{"formula": "Mg2SO", "sg": "P4/mmm", "xc": "PBE", "energy of mixing from MgO and MgS in the Fm-3m structure [meV/atom]": 353.8}
{"formula": "Mg4SO3", "sg": "Pm-3m", "xc": "SevenNet-l3i5 (machine-learned potential)", "remark": "doubtful: the cell and its end members may not have kept one structure", "energy of mixing from MgO and MgS in the Fm-3m structure [meV/atom]": 280.9}